DFT results

Task: estimate the r2SCAN result for AgZn2GaSe4 (I-4).
Answer: magnetic moment 0.00 Bohr magnetons per atom

Q: What does Boltzmann equation in the hybrid HSE06, with In's mass set to 65.4 give for In2AlN3 (Cmc21) (temperature: 300, mass of: In, mass: 65.4)?
A: The average lattice thermal conductivity at 300 K from the Boltzmann transport equation (HSE06, mass of one element changed) is 63.77 W/(m K), the largest eigenvalue of the κl tensor at 300 K (Peierls–Boltzmann equation, HSE06, mass of one species rescaled) is 66.50 W/(m K), the lattice thermal conductivity along the least conductive direction at 300 K (BTE, HSE06, atomic mass of one element changed) is 58.46 W/(m K), the lattice thermal conductivity anisotropy ratio κ_max/κ_min at 300 K (BTE, HSE06, one element's mass changed) is 1.14, the HSE06-BTE mean phonon thermal conductivity κph at 300 K with no isotope disorder and the mass of one element substituted is 63.97 W/(m K) and the average fractional linewidth Γ/ω at T = 300 K from the HSE06 phonon BTE with a fictitious mass for one atomic species is 0.38 %.

Task: estimate the phonons at Γ and the response to a field (r²SCAN+rVV10) result for ScIn3S6 (R3).
Answer: relative permittivity εr (static, AMSET input) 19.2 and effective energy of the polar optical phonons 38 meV

Q: What does r2SCAN give for the (001) surface of PbBiVO5 (C2/m)?
A: The surface formation energy is 0.51 J/m².

Task: estimate the BSE on r²SCAN result for LiAlSnS4 (Imma).
Answer: sulfur K-edge XANES linear dichroic signal 0.29 Mb and BSE core-exciton binding energy of the first S K-edge peak 0.0 eV

Q: What does r2SCAN give for a ScNbSi(001) slab (Pnma)?
A: The surface formation energy is 1.92 J/m².

Q: What does Boltzmann equation in r²SCAN, with Ga's mass set to 27 give for ordered Ga0.5Al0.5P (P-4m2) (temperature: 300, grain: 20, mass of: Ga, mass: 27.0)?
A: The mean phonon thermal conductivity κph for 20 nm grains at 300 K from the Boltzmann transport equation with r2SCAN force constants and an altered mass for one atomic species is 13.37 W/(m K).

Q: What does anisotropic Eliashberg theory in r²SCAN give for ScHf (P-6m2)?
A: The r2SCAN superconducting critical temperature from the anisotropic Eliashberg equations is 3.1 K.

Task: estimate the DD-RSH-CAM with spin-orbit coupling result for stannite Ag2ZnSnS4.
Answer: theoretical energy by which the lowest direct gap exceeds the band gap with the DD-RSH-CAM functional 0.00 eV

Q: What does HSE06+D3 give for In2SiTe (I-42d)?
A: The ΔEf is -0.07 eV atom⁻¹.

Q: What does PBEsol+DMFT at 600 K with no U on the anions and a fixed double counting, paramagnetic, at long wavelengths give for CaFe3Ti4O12 (Im-3) (double counting: fixed, bands: pbesol, kelvin: 600, wavelength: 633)?
A: The long-wavelength refractive index from DMFT is 2.694.

Task: estimate the r2SCAN result for NaSc2S3 (P63/mmc).
Answer: defect-free London length λL calculated with r2SCAN, including the spin-orbit correction if any 75 nm, ξ_clean (r²SCAN, incl. spin-orbit coupling correction, if any) 2481 nm, r2SCAN λ⟨ω²⟩ with spin-orbit correction where applied 222 meV² and logarithmic average phonon frequency ω_log in r2SCAN, including any spin-orbit correction 22.0 meV

Q: What does HSE06 with spin-orbit coupling give for CuMg2GaTe4 (I-42m)?
A: The theoretical electronic band gap is 1.67 eV.

Task: estimate the HSE06 result for LaMoN3 (C2/c).
Answer: cell volume per atom 16.3 A^3/atom

Task: estimate the r²SCAN+rVV10 result for YMoB4 (Pbam).
Answer: ρ_calc 5.99 g/cm3, energy relative to the most stable decomposition products -42 meV/atom and cohesive energy per atom 6.61 eV atom⁻¹

Task: estimate the r2SCAN result for LiMg2Ag2 (Cmcm).
Answer: magnetic moment 0.00 Bohr magnetons per atom

Q: What does HSE06 give for Zn3GaAlO6 (R3m)?
A: The theoretical direct band gap is 3.08 eV and the theoretical Eg (with SOC) is 3.07 eV.

Q: What does PBEsol give for gamma-MoC (P-6m2)?
A: The phonon-limited electrical resistivity at 300 K in the lowest-resistivity direction is 7.13 μΩ·cm, the ratio of the resistivity along the least conductive direction to that along the most conductive is 1.21, the ρph(77 K) from Ziman's resistivity formula is 0.30 μΩ·cm, the temperature coefficient of the phonon-limited resistivity at 300 K is 0.542 % per K, the Drude scattering time τ at 300 K is 35.2 fs and the unscreened plasma energy ħω_p calculated with the PBEsol functional is 4.28 eV.

Task: estimate the TASK result for Cd2Sn2AsP3 (C2).
Answer: theoretical offset of the lowest direct gap above the band gap from the TASK meta-GGA 0.00 eV

Task: estimate the r2SCAN result for ordered Cd0.75Zn0.25Se (I-42m).
Answer: ΔEf -0.78 eV atom⁻¹

Q: What does r2SCAN give for a Ta5Al3C(11-22) slab (P63/mcm)?
A: The vacuum work function is 4.24 eV.

Task: estimate the AMSET without the carriers' screening of phonons (r²SCAN's bands fitted to HSE06's, with spin-orbit coupling) result for Tl2Cu2SnS4 (Ibam).
Answer: relative contribution of polar optical phonons to electron scattering in the pure crystal at 900 K 99 %, AMSET n-type PF_best/PF_worst at 900 K and the optimal doping for the best axis 2.9, n-type PF_max at 900 K (AMSET, best axis) 4.7 μW/(cm K²), σ (AMSET, ne = 10¹⁹ cm⁻³, T = 900 K) 14 S/cm and electron mobility at n = 10¹⁹ cm⁻³ and 900 K (AMSET) 9 cm²/(V s)

Q: What does r²SCAN+rVV10 give for NaBa3In (Cmcm)?
A: The free-carrier plasma frequency along the direction where it is highest is 1.65 eV.

Q: What does r²SCAN, for the best-conducting or the mean polarisation give for La4TaN5 (I4)?
A: The lowest plasmon energy for the electric field along the most conductive direction or averaged over directions is 1.58 eV.

Q: What does r2SCAN give for Ag2AuIn (I4/mmm)?
A: The ΔEf is -0.12 eV atom⁻¹.

Q: What does r²SCAN+rVV10 give for Nb2VB6 (P6/mmm)?
A: The signed spin polarisation of the current (majority +, minority −) is 0.00 %, the root mean square Fermi velocity is 6.62 10⁵ m/s, the smallest unscreened plasma frequency for any polarisation direction is 6.12 eV, the ρλ is 7.6 10⁻¹⁶ Ω m², the (ρλ)_min (best transport axis) is 6.9 10⁻¹⁶ Ω m² and the ρλ along the worst axis is 9.6 10⁻¹⁶ Ω m².

Task: estimate the HSE06+D3 result for MoBr3 (P63/mcm) (temperature: 300) (remark: without scattering by spins).
Answer: lattice thermal conductivity along the most conductive direction at 300 K from the Boltzmann transport equation with HSE06 5.81 W/(m K), directionally averaged lattice thermal conductivity κL of the isotopically pure crystal at 300 K from the HSE06 phonon BTE 2.46 W/(m K), lattice thermal conductivity along the a axis at 300 K from the Boltzmann transport equation with HSE06 0.65 W/(m K), lattice thermal conductivity κb at 300 K from HSE06 BTE calculations 0.65 W/(m K) and lattice thermal conductivity along the c axis at 300 K (BTE, HSE06) 5.81 W/(m K)

Q: What does r²SCAN+rVV10 give for PtS2 (R-3m)?
A: The ΔEf is -0.43 eV atom⁻¹.
In the lab, PtS2 (P-3m1) shows a formation enthalpy of -108.8 kJ/mol.

Q: What does Boltzmann equation in r²SCAN give for Mg3WN4 (Pmn21)?
A: The ratio of coherence conductivity κc to total lattice thermal conductivity κL at 300 K (BTE with the r2SCAN functional) is 0.63 %, the max/min LTC anisotropy at 300 K (DFT-r2SCAN + BTE) is 1.32, the lowest directional κL at 300 K (r2SCAN) is 31.68 W/(m K), the average phonon linewidth-to-frequency ratio at 300 K from the Boltzmann transport equation with r2SCAN is 0.66 % and the lattice thermal conductivity (κxx + κyy + κzz)/3 at 300 K (r2SCAN, BTE) is 37.40 W/(m K).

Task: estimate the r2SCAN result for Ho2Rh12As7 (P-3).
Answer: ρ_calc 10.55 g/cm3, energy relative to the most stable decomposition products 9 meV/atom and total DOS at the Fermi energy 0.66 per eV per atom

Task: estimate the r²SCAN+rVV10 result for CdInSbTe (R3m).
Answer: ρ_calc 5.70 g/cm3, energy relative to the most stable decomposition products 17 meV/atom and cohesive energy per atom 2.66 eV atom⁻¹

Q: What does r²SCAN with independent particles and HSE06's gap give for ordered Sc0.5Al0.5N (Pna21)?
A: The Abbe number Vd is 25.2, the polarization-dependent absorption edge shift is 0.11 eV, the independent-particle electronic dielectric constant is 5.00, the theoretical maximum solar cell efficiency for a film 500 nm thick is 0.0 % and the absorption coefficient at 589 nm is 0.00 per μm.